| compound | symmetry | functional | remark | E_f [eV atom⁻¹] |
|---|---|---|---|---|
| Ta2WO8 | Cm | DFT-PBEsol | - | -2.6 |
| tetragonal TiMnFe₂Ir₂Al₂ | P4̄m2, tetragonal | SevenNet-l3i5 (machine-learned potential) | - | -0.6 |
| orthorhombic ZrTi₅Ga₂O₂ | Amm2, orthorhombic | optB88-vdW | doubtful: it includes the strain energy of another functional's geometry | -1.5 |
| monoclinic Li₂Se₂AsPS₂ | Pm, monoclinic | DFT-r2SCAN | doubtful: it includes the strain energy of another functional's geometry | -0.7 |
| tetragonal Ti₃Au | P4/mmm, tetragonal | r2SCAN+rVV10 | doubtful: it includes the strain energy of another functional's geometry | -0.3 |
| MoWS6 | P4mm | DFT-r2SCAN | - | -0.1 |
| tetragonal AuScTe₂ | I4̄2d, tetragonal | DFT-r2SCAN | - | -0.7 |
| Ta2As2P | Cm | DFT-HSE06 | doubtful: it includes the strain energy of another functional's geometry | -0.6 |
| hexagonal UAu₂ | P6/mmm, hexagonal | PET-OMat-S (machine-learned potential) | not the ground state | -0.3 |
| orthorhombic GeSiO₄ | Pmmm, orthorhombic | DFT-PBEsol | - | -2.3 |
| InAl4As4Sb | R3m | vdW-DF3-opt2 | doubtful: it includes the strain energy of another functional's geometry | -0.4 |
| cubic Sc₂Ni₆B | Fm3̄m, cubic | DFT-PBEsol | - | -0.5 |
| trigonal Co₂AlSn₂ | P3̄m1, trigonal | r2SCAN+rVV10 | - | -0.1 |
| tetragonal Fe₂ZrSi₂ | I4/mmm, tetragonal | DFT-PBEsol | - | -0.7 |
| monoclinic TiVCr₂N₄ | P2/m, monoclinic | DFT-r2SCAN | - | -1.2 |
| trigonal GaAl₅As₄Sb₂ | P3m1, trigonal | DFT-PBEsol | - | -0.3 |
| orthorhombic Cu₂SiSe₃ | Cmc2₁, orthorhombic | DFT-HSE06 | - | -0.4 |
| Hf2S3Te | P3m1 | rVV10 | - | -1.4 |
| trigonal Al₆NP₄As | P3m1, trigonal | BEEF-vdW | - | -0.6 |
| cubic Mo₃IrN | Pm3̄m, cubic | vdW-DF-C09 | doubtful: it includes the strain energy of another functional's geometry | -0.4 |
| NaSrHfNbO6 | F-43m | MS2 | doubtful: it includes the strain energy of another functional's geometry | -3.0 |
| orthorhombic Ag₃GeS₄ | Pmn2₁, orthorhombic | DFT-HSE06 | doubtful: it includes the strain energy of another functional's geometry | -0.2 |
| tetragonal AgMn₂SbTe₄ | I4̄2m, tetragonal | DFT-HSE06 | not the ground state | -0.3 |
| trigonal W₂CoNi₂Si₄ | P3m1, trigonal | DFT-HSE06 | - | 0.1 |
| rhombohedral Mg₄PdHg₂ | R3̄m, rhombohedral | MS2 | doubtful: it includes the strain energy of another functional's geometry | -0.4 |
| Zr8NiPdGa2 | P422 | DFT-r2SCAN | - | -0.5 |
| YNiAlGa | Cmc21 | AM05 | doubtful: it includes the strain energy of another functional's geometry | -0.7 |
| Ti2SnS3Se3 | P3m1 | DFT-HSE06 | doubtful: it includes the strain energy of another functional's geometry | -1.0 |
| rhombohedral K₂Li₂SrP₂ | R3̄m, rhombohedral | DFT-HSE06 | doubtful: it includes the strain energy of another functional's geometry | -0.7 |
| tetragonal MgInSnSb | P4mm, tetragonal | TM | - | -0.1 |
| hexagonal ZnAl₂B₆ | P6₃/mmc, hexagonal | DFT (LDA) | doubtful: it includes the strain energy of another functional's geometry | 0.0 |
| tetragonal Ni₄Se | P4̄2₁c, tetragonal | DFT-r2SCAN | doubtful: it includes the strain energy of another functional's geometry | 0.1 |